Within r²SCAN, the (101) surface of La3Cu4P4O2 [I4/mmm] (3.9 Å film) is found to have a density of states within about 0.2 eV of the Fermi level of 0.232 states/eV per atom.

Within HSE, the (110) surface of W-Ir-In compound WIr2In [No. 123] (4.0 Å film) (remark: doubtful: it includes the strain energy of another functional's geometry) is found to have a surface energy of 2.48 J/m².

Within r²SCAN, calcium yttrium palladium silicide (CaYPd5Si2) [No. 123] is found to have a lattice constant a of 4.165 Å and a lattice constant c of 8.864 Å.

Within GGA-PBEsol, the point defect Ge_S (site 3 of 3) in hafnium sulfide (HfS3) [No. 11] (1 in 24) (remark: doubtful: the moment doesn't fit the electron count, so bands are partly filled on this k-mesh) is found to have a calculated widest gap near the Fermi level of 0.277 eV and a calculated gap between filled and empty levels of 0.000 eV. Experiment gives undoped HfS3 (ZrSe3 type, P21/m) an optical gap of 1.95 eV (diffuse reflectance spectroscopy).